[r²SCAN with a full core hole] InGaZnO4 in a low-density amorphous state at 5.53 g/cm³, O atom (neighbours Zn at 1.92 Å (which has 4 O), Zn at 1.96 Å (4 O), Zn at 2.01 Å (4 O), Ga at 2.08 Å (5 O)), defect-free, quenched sample 6, 1 eV broadening, energy scale calibrated to ZnO's measured peak (remark: such values missed their lab check; a learned potential made the glass): onset of the O K-edge absorption (where the cross-section reaches 0.25 Mb) = 532.22 eV, centroid of the O K-edge absorption (over 528 to 548 eV) = 538.85 eV, peak energy of the O K-edge absorption (1st of 3 peaks) = 534.3 eV, peak energy of the O K-edge absorption (2nd of 3 peaks) = 539.1 eV, peak energy of the O K-edge absorption (3rd of 3 peaks) = 543.2 eV
[r²SCAN with a full core hole] amorphous phase of In-Ga-Zn-O with 3:1:1 cation stoichiometry, O atom (neighbours In at 2.06 Å (which has 6 O), In at 2.07 Å (5 O), In at 2.14 Å (5 O)), defect-free, quenched sample 6, 1 eV broadening, energy scale calibrated to ZnO's measured peak (remark: such values missed their lab check; a learned potential made the glass): onset of the O K-edge absorption (where the cross-section reaches 0.25 Mb) = 531.23 eV, centroid of the O K-edge absorption (over 528 to 548 eV) = 538.60 eV, peak energy of the O K-edge absorption (1st of 2 peaks) = 532.7 eV, peak energy of the O K-edge absorption (2nd of 2 peaks) = 541.6 eV
[LAK with a full core hole on r²SCAN geometries] amorphous InGaO_x (In/Ga = 2/1), O atom (neighbours In at 2.07 Å (which has 5 O), In at 2.08 Å (5 O), In at 2.24 Å (6 O)), defect-free, quenched sample 5, 1 eV broadening, energy scale calibrated to ZnO's measured peak (remark: such values missed their lab check; a learned potential made the glass): onset of the O K-edge absorption (where the cross-section reaches 0.25 Mb) = 530.64 eV, centroid of the O K-edge absorption (over 528 to 548 eV) = 538.23 eV, peak energy of the O K-edge absorption (1st of 3 peaks) = 532.7 eV, peak energy of the O K-edge absorption (2nd of 3 peaks) = 537.1 eV, peak energy of the O K-edge absorption (3rd of 3 peaks) = 539.8 eV
[r²SCAN with a full core hole] amorphous InZnO_x (In/Zn = 2/1), O atom (neighbours Zn at 1.95 Å (which has 4 O), Zn at 1.99 Å (4 O), In at 2.14 Å (5 O), In at 2.52 Å (6 O); 3.9 Å from the defect) at an O vacancy (charge +2; the missing O was bonded to 4 In; nearest metals In at 2.3 Å, In at 2.4 Å, In at 2.5 Å, In at 2.8 Å and Zn at 3.4 Å), 1 eV broadening, energy scale calibrated to ZnO's measured peak (remark: such values missed their lab check; a learned potential made the glass): onset of the O K-edge absorption (where the cross-section reaches 0.25 Mb) = 531.43 eV, centroid of the O K-edge absorption (over 528 to 548 eV) = 538.40 eV, peak energy of the O K-edge absorption (1st of 3 peaks) = 533.1 eV, peak energy of the O K-edge absorption (2nd of 3 peaks) = 538.2 eV, peak energy of the O K-edge absorption (3rd of 3 peaks) = 543.5 eV
[r²SCAN with half a core hole] amorphous phase of In-Ga-Zn-O with 2:1:1 cation stoichiometry, O atom (neighbours Zn at 1.95 Å (which has 4 O), Zn at 1.97 Å (4 O), In at 2.13 Å (6 O), In at 2.21 Å (6 O)), defect-free, quenched sample 5, 1 eV broadening, energy scale calibrated to ZnO's measured peak (remark: such values missed their lab check; a learned potential made the glass): onset of the O K-edge absorption (where the cross-section reaches 0.25 Mb) = 532.07 eV, centroid of the O K-edge absorption (over 528 to 548 eV) = 538.62 eV, peak energy of the O K-edge absorption (1st of 3 peaks) = 534.7 eV, peak energy of the O K-edge absorption (2nd of 3 peaks) = 538.5 eV, peak energy of the O K-edge absorption (3rd of 3 peaks) = 546.9 eV
[r²SCAN with half a core hole] amorphous phase of In-Ga-Zn-O with 4:1:1 cation stoichiometry, O atom (neighbours Ga at 1.81 Å (which has 4 O), Zn at 1.96 Å (4 O), In at 2.11 Å (6 O)), defect-free, quenched sample 7, rearranged to a lower form, 1 eV broadening, energy scale calibrated to ZnO's measured peak (remark: such values missed their lab check; a learned potential made the glass): onset of the O K-edge absorption (where the cross-section reaches 0.25 Mb) = 532.12 eV, centroid of the O K-edge absorption (over 528 to 548 eV) = 538.64 eV, peak energy of the O K-edge absorption (the only peak) = 537.7 eV
[r²SCAN with a full core hole] amorphous InZnO_x (In/Zn = 1/1), random O atom, defect-free (remark: such values missed their lab check; a learned potential made the glass): onset of the O K-edge absorption (where the cross-section reaches 0.25 Mb, with 1 eV broadening, calibrated to ZnO's measured peak, mean over the 13 sites where it's bonded to 3 In and 1 Zn) = 531.57 eV, onset of the O K-edge absorption (where the cross-section reaches 0.25 Mb, with 1 eV broadening, calibrated to ZnO's measured peak, mean over the 6 sites where it's bonded to 4 In) = 531.35 eV, onset of the O K-edge absorption (where the cross-section reaches 0.25 Mb, with 1 eV broadening, calibrated to ZnO's measured peak, mean over the 8 sites where it's bonded to 1 In and 3 Zn) = 532.03 eV, centroid of the O K-edge absorption (over 528 to 548 eV, with 1 eV broadening, calibrated to ZnO's measured peak, mean over 56 sites) = 538.30 eV, centroid of the O K-edge absorption (over 528 to 548 eV, with 1 eV broadening, calibrated to ZnO's measured peak, lowest of 56 sites) = 537.48 eV, centroid of the O K-edge absorption (over 528 to 548 eV, with 1 eV broadening, calibrated to ZnO's measured peak, highest of 56 sites) = 538.76 eV
[r²SCAN with a full core hole] amorphous GaZnO_x (Ga/Zn = 2/1), O atom (neighbours Ga at 1.84 Å (which has 5 O), Ga at 1.88 Å (4 O), Zn at 1.96 Å (4 O)), defect-free, quenched sample 7, 1 eV broadening, energy scale calibrated to ZnO's measured peak (remark: such values missed their lab check; a learned potential made the glass): onset of the O K-edge absorption (where the cross-section reaches 0.25 Mb) = 532.71 eV, centroid of the O K-edge absorption (over 528 to 548 eV) = 538.79 eV, peak energy of the O K-edge absorption (1st of 4 peaks) = 534.7 eV, peak energy of the O K-edge absorption (2nd of 4 peaks) = 538.2 eV, peak energy of the O K-edge absorption (3rd of 4 peaks) = 540.9 eV, peak energy of the O K-edge absorption (4th of 4 peaks) = 546.4 eV
[r²SCAN with half a core hole] amorphous GaZnO_x (Ga/Zn = 1/5), O atom (neighbours Ga at 1.82 Å (which has 4 O), Zn at 1.96 Å (4 O), Zn at 1.97 Å (4 O)), defect-free, quenched sample 4, 1 eV broadening, energy scale calibrated to ZnO's measured peak (remark: such values missed their lab check; a learned potential made the glass): onset of the O K-edge absorption (where the cross-section reaches 0.25 Mb) = 532.06 eV, centroid of the O K-edge absorption (over 528 to 548 eV) = 538.83 eV, peak energy of the O K-edge absorption (1st of 2 peaks) = 535.2 eV, peak energy of the O K-edge absorption (2nd of 2 peaks) = 542.5 eV
[r²SCAN with a full core hole] amorphous In-Ga-Zn oxide (In:Ga:Zn = 2:2:1), O atom (neighbours Ga at 1.96 Å (which has 4 O), Zn at 2.01 Å (4 O), Zn at 2.09 Å (4 O), In at 2.14 Å (5 O)), defect-free, quenched sample 5, 1 eV broadening, energy scale calibrated to ZnO's measured peak (remark: such values missed their lab check; a learned potential made the glass): onset of the O K-edge absorption (where the cross-section reaches 0.25 Mb) = 532.51 eV, centroid of the O K-edge absorption (over 528 to 548 eV) = 538.19 eV, peak energy of the O K-edge absorption (1st of 3 peaks) = 534.6 eV, peak energy of the O K-edge absorption (2nd of 3 peaks) = 537.7 eV, peak energy of the O K-edge absorption (3rd of 3 peaks) = 543.9 eV
[r²SCAN with a full core hole] amorphous InZnO_x (In/Zn = 1/2), O atom (neighbours Zn at 2.01 Å (which has 5 O), Zn at 2.03 Å (4 O), Zn at 2.12 Å (4 O), In at 2.13 Å (6 O)), defect-free, quenched sample 7, 1 eV broadening, energy scale calibrated to ZnO's measured peak (remark: such values missed their lab check; a learned potential made the glass): onset of the O K-edge absorption (where the cross-section reaches 0.25 Mb) = 532.04 eV, centroid of the O K-edge absorption (over 528 to 548 eV) = 538.37 eV, peak energy of the O K-edge absorption (1st of 3 peaks) = 534.7 eV, peak energy of the O K-edge absorption (2nd of 3 peaks) = 537.0 eV, peak energy of the O K-edge absorption (3rd of 3 peaks) = 541.5 eV
[r²SCAN with half a core hole] amorphous InGaO_x (In/Ga = 1/1), O atom (neighbours Ga at 1.88 Å (which has 4 O), In at 2.08 Å (4 O), In at 2.13 Å (4 O); 2.35 Å from the defect) at an O vacancy (charge 0; the missing O was bonded to 3 In and 1 Ga; nearest metals In at 1.6 Å, In at 2.0 Å, Ga at 2.4 Å, In at 2.4 Å and In at 3.7 Å), 1 eV broadening, energy scale calibrated to ZnO's measured peak (remark: such values missed their lab check; a learned potential made the glass): onset of the O K-edge absorption (where the cross-section reaches 0.25 Mb) = 531.01 eV, centroid of the O K-edge absorption (over 528 to 548 eV) = 538.48 eV, peak energy of the O K-edge absorption (1st of 2 peaks) = 533.5 eV, peak energy of the O K-edge absorption (2nd of 2 peaks) = 539.4 eV
[r²SCAN with half a core hole] amorphous GaZnO_x (Ga/Zn = 5/1), O atom (neighbours Ga at 1.82 Å (which has 4 O), Ga at 1.85 Å (4 O), Zn at 2.05 Å (5 O)), defect-free, quenched sample 2, 1 eV broadening, energy scale calibrated to ZnO's measured peak (remark: such values missed their lab check; a learned potential made the glass): onset of the O K-edge absorption (where the cross-section reaches 0.25 Mb) = 532.83 eV, centroid of the O K-edge absorption (over 528 to 548 eV) = 539.01 eV, peak energy of the O K-edge absorption (1st of 2 peaks) = 536.9 eV, peak energy of the O K-edge absorption (2nd of 2 peaks) = 543.5 eV
[r²SCAN with a full core hole] amorphous phase of In-Ga-Zn-O with 1:4:1 cation stoichiometry, O atom (neighbours Ga at 1.82 Å (which has 4 O), Zn at 1.93 Å (3 O), In at 2.11 Å (6 O)), defect-free, quenched sample 4, 1 eV broadening, energy scale calibrated to ZnO's measured peak (remark: such values missed their lab check; a learned potential made the glass): onset of the O K-edge absorption (where the cross-section reaches 0.25 Mb) = 532.18 eV, centroid of the O K-edge absorption (over 528 to 548 eV) = 538.33 eV, peak energy of the O K-edge absorption (1st of 3 peaks) = 534.6 eV, peak energy of the O K-edge absorption (2nd of 3 peaks) = 539.6 eV, peak energy of the O K-edge absorption (3rd of 3 peaks) = 543.9 eV
[r²SCAN with a full core hole] amorphous InZnO_x (In/Zn = 5/1), O atom (neighbours In at 2.11 Å (which has 5 O), In at 2.12 Å (5 O), In at 2.23 Å (6 O), In at 2.27 Å (6 O); 3.8 Å from the defect) at an O vacancy (charge +2; the missing O was bonded to 3 In; nearest metals In at 1.9 Å, In at 2.1 Å, In at 3.0 Å, In at 3.6 Å and In at 3.7 Å), 1 eV broadening, energy scale calibrated to ZnO's measured peak (remark: such values missed their lab check; a learned potential made the glass; includes a lasting rearrangement of the glass): onset of the O K-edge absorption (where the cross-section reaches 0.25 Mb) = 531.36 eV, centroid of the O K-edge absorption (over 528 to 548 eV) = 538.45 eV, peak energy of the O K-edge absorption (1st of 3 peaks) = 532.9 eV, peak energy of the O K-edge absorption (2nd of 3 peaks) = 538.7 eV, peak energy of the O K-edge absorption (3rd of 3 peaks) = 542.9 eV
[r²SCAN with half a core hole] amorphous phase of In-Ga-Zn-O with 3:2:1 cation stoichiometry, O atom (neighbours Ga at 1.85 Å (which has 5 O), Ga at 2.04 Å (5 O), Zn at 2.05 Å (5 O), In at 2.15 Å (6 O)), defect-free, quenched sample 4, 1 eV broadening, energy scale calibrated to ZnO's measured peak (remark: such values missed their lab check; a learned potential made the glass): onset of the O K-edge absorption (where the cross-section reaches 0.25 Mb) = 532.84 eV, centroid of the O K-edge absorption (over 528 to 548 eV) = 539.26 eV, peak energy of the O K-edge absorption (1st of 3 peaks) = 535.1 eV, peak energy of the O K-edge absorption (2nd of 3 peaks) = 537.5 eV, peak energy of the O K-edge absorption (3rd of 3 peaks) = 540.2 eV